DFT results

r2SCAN meta-GGA predicts that hexagonal AlV2B6 [P6/mmm] has a volume per atom of 8 Å^3/atom.
r2SCAN meta-GGA gives orthorhombic FeLi2SiS4 [Pmn21] a net magnetization of 0.0 μB per atom.
r2SCAN+U predicts that monoclinic Fe2MgCu3O8 [C2/m] has a compression modulus of 185 GPa.
r2SCAN with independent particles and HSE06's gap, at long wavelengths gives hexagonal AlInO3 [P63/mmc] a Δn(ω→0) in the IPA of 0.045 and a n(0) (IPA) of 1.84.
r2SCAN meta-GGA predicts that rhombohedral PdHf4C3 [R-3m] (remark: without scattering by electrons; metallic, and in good metals electrons carry most of the heat; the lattice part leaves out scattering by electrons, so may be too high) has a lattice thermal conductivity along the a axis at room temperature from the Boltzmann transport equation with r2SCAN of 6.56 W/m·K, a BTE-calculated b-direction phonon thermal conductivity κ_ph at room temperature in r2SCAN of 6.56 W/m·K, a lattice thermal conductivity along the c axis at room temperature (BTE, r2SCAN) of 2.56 W/m·K, an isotopically pure average lattice thermal conductivity at room temperature (r2SCAN, BTE) of 5.35 W/m·K and a largest eigenvalue of κ_lat (r2SCAN, phonon BTE, T = 300 K) of 6.56 W/m·K.
r2SCAN+U with the gap of HSE06, with independent particles gives triclinic V4ZnCu3O14 [P1] an optical constant k of the film at 193 nm of 1.07 and a real part of the film's complex refractive index at 193 nm of 2.28.
AMSET (on r2SCAN's bands) gives alpha-Tb2S3 (wavelength: 950, thickness: 2000, diameter: 20, bias: 3, gap: HSE06, bands: semilocal) a photodiode electron mobility μ_n of 66.0 cm²/(V s) and a μ_p in the photodiode of 27.3 cm²/(V s).
r2SCAN meta-GGA predicts that trigonal ZnBaO2 [P3121] has a shear elastic modulus of 37 GPa and a Young's modulus (Y) of 97 GPa.